Compound, Functional, Interface energy E_int [J/m^2]
3C-SiC(110)/Nb4N5 interface, DFT (r2SCAN), 2.40
β-Ga2O3(001)/TiSi2 interface, DFT (r2SCAN), -0.59
diamond(111)/WB interface, DFT (r2SCAN), 3.79
Si(111)/ErH2 interface, DFT (r2SCAN), 0.29
GaP(100)/HfRh interface, DFT (r2SCAN), 0.37
Si(111)/ErPt2 interface, DFT (r2SCAN), -0.88
GaAs(100)/ScAl3 interface, DFT (r2SCAN), 0.41
AlN(10-10)/La3Sn7 interface, DFT (r2SCAN), 1.01
ZnO(0001)/Pt3Pb interface, DFT (r2SCAN), 0.79
ZnO(000-1)/ScPd3 interface, DFT (r2SCAN), -1.10
AlGaAs2(110)/Au interface, DFT (r2SCAN), 0.60
GaN(10-10)/Re3B interface, DFT (r2SCAN), 2.85
"Si(100)/NiSi2 interface, with Se segregation", DFT (r2SCAN), 0.83
AlGaN2(0001)/AuCu3 interface, DFT (r2SCAN), 1.42
BeTe(001)/Zr2Ga interface, DFT (r2SCAN), 0.14
Ge(100)/Pt2Ge interface, DFT (r2SCAN), -0.14
"Si(110)/Ni3Si interface, with Sb segregation", DFT (r2SCAN), 0.75
SiGe(100)/Mg interface, DFT (r2SCAN), 0.41
Si(111)/BePd interface, DFT (r2SCAN), 0.38
WSi2 on H-terminated diamond(110), DFT (r2SCAN), 1.40
Ti2In5 on 6H-SiC(0001), DFT (r2SCAN), 1.47
LaTe on SiGe(110), DFT (r2SCAN), 0.64
Nb on GaSb(001), DFT (r2SCAN), 0.53
"Si(111)/C49-TiSi2 interface, with W segregation", DFT (r2SCAN), 1.18
Ta on ZnS(110), DFT (r2SCAN), 0.07
"Si(110)/ScSi interface, with Hf segregation", DFT (r2SCAN), 0.44
V2C on ZnS(001), DFT (r2SCAN), 1.13
Ge(111)/VB interface, DFT (r2SCAN), 2.18
Si(111)/YRh5 interface, DFT (r2SCAN), -3.22
Ge(111)/WP2 interface, DFT (r2SCAN), 1.60
InGaAs2(110)/V5Si3 interface, DFT (r2SCAN), 1.35
AlGaAs2(001)/YCu5 interface, DFT (r2SCAN), 0.22